r2SCAN run on BaMgInGa2 (I-4m2) finished: incompressibility = 46 GPa
r2SCAN run on hexagonal BaAg2In (P63/mmc, hexagonal) finished: incompressibility = 40 GPa
r2SCAN run on trigonal DyAl2Si2 (P-3m1, trigonal) finished: incompressibility = 85 GPa
r2SCAN run on monoclinic La3Ni4Al2 (C2/m, monoclinic) finished: incompressibility = 81 GPa
r2SCAN run on double perovskite Ba2InSbO6 finished: incompressibility = 149 GPa
r2SCAN run on cubic TiNiPdGa (F-43m, cubic) finished: incompressibility = 176 GPa
r2SCAN run on FeCo7 (Fm-3m) finished: incompressibility = 205 GPa
r2SCAN run on tetragonal V2WRu3 (P4/mmm, tetragonal) finished: incompressibility = 287 GPa
r2SCAN run on fcc protactinium finished: incompressibility = 98 GPa [measured: Pa (Pa-I, body-centered tetragonal, I4/mmm): bulk modulus 118 GPa (298 K, isothermal, Birch-Murnaghan fit, high-pressure X-ray diffraction)]
r2SCAN run on hexagonal Mg4Pt2InAl (P-6m2, hexagonal) finished: incompressibility = 94 GPa
r2SCAN run on orthorhombic vanadium arsenide (VAs) (Cmcm, orthorhombic) finished: incompressibility = 108 GPa
r2SCAN run on tetragonal MgAgSn2 (P4/mmm, tetragonal) finished: incompressibility = 60 GPa
r2SCAN run on tetragonal Ni6SnSb (P4/mmm, tetragonal) finished: incompressibility = 188 GPa
r2SCAN+U run on orthorhombic nickel orthoborate (Ni3(BO3)2) (Pnnm, orthorhombic) finished: incompressibility = 168 GPa
r2SCAN+rVV10 run on orthorhombic LaTe2S (Cmcm, orthorhombic) finished: incompressibility = 48 GPa
r2SCAN run on rhombohedral Ag3In3SnS8 (R-3m, rhombohedral) finished: incompressibility = 66 GPa
r2SCAN run on orthorhombic Sc4HfN5 (Immm, orthorhombic) finished: incompressibility = 226 GPa
r2SCAN run on Mg2Rh3Al (Cmmm) finished: incompressibility = 152 GPa
r2SCAN run on orthorhombic TiNb2Ge (Cmcm, orthorhombic) finished: incompressibility = 156 GPa
r2SCAN run on YMg5Ag2 (Immm) finished: incompressibility = 52 GPa
r2SCAN run on monoclinic Ag2HgSiSe2S2 (C2, monoclinic) finished: incompressibility = 49 GPa
r2SCAN run on tetragonal CaLaMg2Co (P4/mmm, tetragonal) finished: incompressibility = 36 GPa
r2SCAN run on orthorhombic La2CuTiS5 (Cmc21, orthorhombic) finished: incompressibility = 80 GPa
r2SCAN run on monoclinic BiCo2GaS6 (P21/m, monoclinic) finished: incompressibility = 62 GPa